Calculated properties

Calculations on Dy2Mn12P7 (space group P-6, hexagonal) with r2SCAN yield a formation energy of -0.77 eV/atom.

With r2SCAN, we obtain for MnPtF6 (space group R-3, rhombohedral) a formation energy of -2.11 eV/atom.

Calculations on SrV13O18 (space group P1, triclinic) with r²SCAN+U yield a formation energy of -2.46 eV/atom.

Calculations on SrCe2N3 (space group P63/mmc, hexagonal) with r2SCAN yield a formation energy of -1.49 eV/atom.

With r²SCANh, we obtain for Cu2SiTe3 (space group Cc) a formation energy of -0.16 eV/atom.

Calculations on Nd3Ni2Ge2 (space group Pbcm, orthorhombic) with r2SCAN yield a formation energy of -0.67 eV/atom.

With r2SCAN, we obtain for Zr4ON3 (space group Cmmm, orthorhombic) a formation energy of -2.11 eV/atom.

As measured, NiO (Fm-3m) has a formation enthalpy of -244.5 kJ/mol (298 K). Calculations on bunsenite (NiO) with r²SCAN+rVV10 yield a formation energy of -1.21 eV/atom.

With HSE06, we obtain for Ag2HgGeSe2S2 (space group C2, monoclinic) a formation energy of -0.30 eV/atom.

With r2SCAN, we obtain for CaScPd2 (space group P4/mmm, tetragonal) a formation energy of -0.81 eV/atom.

Calculations on Y10In3Bi3 (space group P-62m, hexagonal) with PBEsol yield a formation energy of -0.67 eV/atom.

With r2SCAN, we obtain for Bi2FeO6 (space group P42/mnm, tetragonal) a formation energy of -1.13 eV/atom.

When GaAsO4 (P3121) is measured, the formation enthalpy is -240.6 kcal/mol (298 K). With r²SCANh, we obtain for GaAsO4 (space group C2221) a formation energy of -1.66 eV/atom.

With HSE06, we obtain for alpha-Sr2V2O7 a formation energy of -2.88 eV/atom.

With r2SCAN, we obtain for Zn2GaPN4 (space group I-4, tetragonal) a formation energy of -0.59 eV/atom.

With r2SCAN, we obtain for Th2Pd (space group I4/mcm) a formation energy of -0.51 eV/atom.

Calculations on Cs2S3 (space group Cmc21, orthorhombic) with HSE06+D3 yield a formation energy of -1.02 eV/atom.

Calculations on BaAg2SnS4 (space group I222, orthorhombic) with r²SCAN+rVV10 yield a formation energy of -0.93 eV/atom.

With r2SCAN, we obtain for Li11TiSb5 (space group Cm, monoclinic) a formation energy of -0.68 eV/atom.

With r2SCAN, we obtain for Cd4ZnS5 (space group R3m, rhombohedral) a formation energy of -0.82 eV/atom.

With r2SCAN, we obtain for Ba3Sc2WO9 (space group P-3m1, trigonal) a formation energy of -3.33 eV/atom.

With r2SCAN, we obtain for Hf3SiN2 (space group P63/mmc, hexagonal) a formation energy of -1.42 eV/atom.

Calculations on ZrMn4Ga4Al4 (space group I4/mmm, tetragonal) with r2SCAN yield a formation energy of -0.30 eV/atom.

With r²SCAN+rVV10, we obtain for Co3Te8 (space group R-3, rhombohedral) a formation energy of -0.13 eV/atom.

Calculations on Sr8Sb4OF2 (space group I4/mmm, tetragonal) with r²SCAN+rVV10 yield a formation energy of -2.01 eV/atom.

Experiment gives CsNO3 (hexagonal, P31) a formation enthalpy of -505.8 kJ/mol (298 K). Calculations on CsNO3 (space group Pmmn, orthorhombic) with r²SCAN+rVV10 yield a formation energy of -1.14 eV/atom.

With r²SCAN+rVV10, we obtain for Hg3Se2S (space group Cc, monoclinic) a formation energy of -0.22 eV/atom.

Calculations on CsK2SnTe3 (space group P21/c, monoclinic) with r²SCAN+rVV10 yield a formation energy of -1.01 eV/atom.

With r²SCAN+rVV10, we obtain for InAlO3 (space group P63/mmc, hexagonal) a formation energy of -2.61 eV/atom.

With r²SCAN+rVV10, we obtain for Ag6CrCl12 (space group R-3) a formation energy of -0.81 eV/atom.

Calculations on Cu2GaAlTe4 (space group I-4) with HSE06 yield a formation energy of -0.47 eV/atom.

Calculations on Fe3Co4Ge (space group P4/mmm, tetragonal) with r2SCAN yield a formation energy of -0.21 eV/atom.